DFT results

We ran harmonic transition-state theory on optB88-vdW//rev-vdW-DF2 on decomposition of adsorbed Ru(CO)₅ to adsorbed Ru(CO)₄ and adsorbed CO on the Ru(0001) surface (remark: the same calculation in rev-vdW-DF2 missed its lab check on barriers; a ligand is bound by another atom than usual; it probably has a faster way to split) and found that its decadic logarithm of the forward rate coefficient in s⁻¹ at 200 °C is 12.8, its decadic logarithm of the forward rate coefficient in s⁻¹ at 300 °C is 12.8 and its decadic logarithm of the forward rate coefficient in s⁻¹ at 400 °C is 12.8.
When the reaction N2H4* → NH2NH* + H* on Mo(321) precovered with 6.3 Br per nm² (1.11 nm² cell) is calculated with harmonic transition-state theory on rev-vdW-DF2 (remark: this method missed its lab check on clean surfaces' barriers; the barrier may be too high, as the path starts above the reactants' lowest state), the decadic logarithm of the forward rate coefficient in s⁻¹ at 200 °C is 7.2, the decadic logarithm of the forward rate coefficient in s⁻¹ at 300 °C is 8.2, the decadic logarithm of the forward rate coefficient in s⁻¹ at 400 °C is 8.9 and the log₁₀(k_−1/s⁻¹), reverse step, per site with θ = 1 for each reacting adsorbate, T = 300 °C is -0.2.
We ran harmonic transition-state theory on RPBE//rev-vdW-DF2 on the loss of one O atom from adsorbed CH₂CH(CH₂)O to the Rh(100) surface, leaving CH₂CHCH₂* and O* and found that its decadic logarithm of the forward rate coefficient in s⁻¹ at 200 °C is 7.6, its decadic logarithm of the forward rate coefficient in s⁻¹ at 300 °C is 8.7, its decadic logarithm of the forward rate coefficient in s⁻¹ at 400 °C is 9.4 and its log₁₀(k_−1/s⁻¹), reverse step, per site with θ = 1 for each reacting adsorbate, T = 300 °C is 1.4.
We ran harmonic transition-state theory on RPBE//rev-vdW-DF2 on the reaction MoH2(Cp)* → MoH2* + (Cp)* on Si-terminated Mo5Si3(110) (remark: the saddle has no imaginary mode on a rigid slab; the barrier may be far too high, as the path may not begin at the reactant's lowest pose) and found that its decadic logarithm of the forward rate coefficient in s⁻¹ at 200 °C is -14.0, its decadic logarithm of the forward rate coefficient in s⁻¹ at 300 °C is -9.3, its decadic logarithm of the forward rate coefficient in s⁻¹ at 400 °C is -6.0 and its log₁₀(k_−1/s⁻¹), reverse step, per site with θ = 1 for each reacting adsorbate, T = 300 °C is 10.7.